Computed values

With RPBE + transition-state theory with r²SCAN vibrations, we obtain for the Si vacancy on Si-terminated MnP-type IrSi(011) (ideal cut, lowest-energy termination) (remark: the same calculation in r2SCAN missed its lab check on pure metals' adatoms; the perfect crystal would probably distort at 0 K; the crystal distorts easily, so it may depend on the cell; may not be converged with the cell's size) a common logarithm of the surface mass-transport product δD (cm³/s) across [100] in stoichiometric material at 100 °C of -41.7, a common logarithm of the surface mass-transport product δD (cm³/s) across [100] in stoichiometric material at 300 °C of -30.5 and a common logarithm of the surface mass-transport product δD (cm³/s) across [100] in stoichiometric material at 400 °C of -27.4.